Calculated properties

| Formula | Space group | Method | Electron band mass [mₑ] |
|---|---|---|---|
| PrZn2PN4 | I-42m, no. 121 | DFT (r2SCAN) | 0.32 |